At the r2SCAN with HSE06 band edges level, a F-on-S substitution in SrAl2S4 (Fddd) (Wyckoff position 32h (0.01, 0.35, 0.5)) shows an emission width at 300 K (hole capture at charge -1) of 0.71 eV.
According to r2SCAN+rVV10 with HSE06 band edges, an O-on-Se substitution in SiSe2 (I-42d) has an emission width at 300 K (hole capture at charge -2) of 0.43 eV.
At the r2SCAN+rVV10 with HSE06 band edges level, a N-on-Te substitution in MgInAlTe4 (I-4) (remark: further charges may be stable) shows an emission width at 300 K (electron capture at charge 0) of 0.30 eV.
At the r2SCAN with HSE06 band edges level, Ca on the Ti site in Ca2TiO4 (Pnma) (remark: further charges may be stable) shows an emission width at 300 K (electron capture at charge -1) of 0.60 eV.
According to r2SCAN with HSE06 band edges, a P-on-Si substitution in wadeite (K2ZrSi3O9) (remark: further charges may be stable) has an emission width at 300 K (hole capture at charge 0) of 0.80 eV.
According to r2SCAN+rVV10 with HSE06 band edges, P on S's site in cinnabar (HgS) (P3221) has an emission width at 300 K (electron capture at charge 0) of 0.39 eV.
According to r2SCAN with HSE06 band edges, the O vacancy in Al17O21N3 (P1) (site 1a: 0.84 0.58 0.82) (remark: further charges may be stable) has an emission width at 300 K (electron capture at charge +1) of 0.79 eV.
According to r2SCAN with HSE06 band edges, a native Ca interstitial in Ca4Nb2O9 (P21/c) (remark: further charges may be stable) has an emission width at 300 K (hole capture at charge +1) of 0.66 eV.